DFT results

Formula	Symmetry	Functional	Result
Na2Co3S6	P-31m, no. 162	DFT-PBE	crystal density 3.54 g/cm3; ΔE vs. competing phases 7 meV/atom; atomization energy per atom 3.84 eV per atom; DOS at the Fermi level 0.91 per eV per atom
Fe2BrF5	Imm2, no. 44	r²SCAN+U	crystal density 3.95 g/cm3; ΔE vs. competing phases 87 meV/atom
Zr2P	Pnma, no. 62	DFT-r2SCAN	crystal density 6.30 g/cm3; ΔE vs. competing phases 20 meV/atom; atomization energy per atom 6.10 eV per atom; DOS at the Fermi level 0.77 per eV per atom
Si2(CN2)N2	Aea2	DFT-r2SCAN	crystal density 2.23 g/cm3; ΔE vs. competing phases 85 meV/atom; atomization energy per atom 5.93 eV per atom